First-principles data

Q: What does LAK + Landauer transport give for asymmetric coincidence-site-lattice boundary Σ23 (5 -14 3)/(-5 -13 6) in bcc Mo, misoriented by 40.5°, with interstitial C (number 69 of 82 candidate sites, most stable first, ranked by a machine-learned force field, solute areal density 0.66 nm⁻²) (remark: the same calculation in r2SCAN missed its lab check on pure metals' clean boundaries)?
A: The Δγ_GB (specific resistance change from the clean GB) is 0.037 fΩ m², the specific resistance (resistance × area) is 1.01 fΩ m², the 1 − T̄ for electrons incident from the (5 -14 3) grain (T̄ = mean transmission probability) is 54.7 %, the 1 − T̄ for electrons incident from the (-5 -13 6) grain (T̄ = mean transmission probability) is 53.9 % and the specific Landauer conductance (per unit area) is 0.5360 ×10¹⁵ S/m².

Task: estimate the PBEsol + Landauer transport result for Ta at the (11-21)[1-100] symmetric tilt grain boundary in hcp Ru (substituting for Ru, 4.77 solute atoms per nm²) (remark: the same calculation in r2SCAN missed its lab check on pure metals' clean boundaries; may not be converged).
Answer: Δγ_GB (specific resistance change from the clean GB) 0.207 fΩ m², specific resistance (resistance × area) 0.605 fΩ m², ⟨R⟩, average electron reflection probability 48.6 % and specific Landauer conductance (per unit area) 0.8041 ×10¹⁵ S/m²

Task: estimate the r²SCAN + Landauer transport result for Sc at the Σ9 (221)[1-10] symmetric tilt grain boundary in fcc Cu (substituting for Cu, 1.3 solute atoms per nm²) (remark: this method missed its lab check on pure metals' clean boundaries; may not be converged).
Answer: Δγ_GB (specific resistance change from the clean GB) 0.065 fΩ m², specific resistance (resistance × area) 0.315 fΩ m², ⟨R⟩, average electron reflection probability 26.4 % and specific Landauer conductance (per unit area) 0.8386 ×10¹⁵ S/m²